DFT results

Task: estimate the SOGGA result for the (10-10) surface of Rb2LiTiCl6 in P-3m1 (6.0 Å thin film).
Answer: largest spin moment on one atom 0.849 μB

Q: What does optB88-vdW give for Ba2MgSO6 in Fm-3m?
A: The theoretical smallest direct gap is 1.530 eV.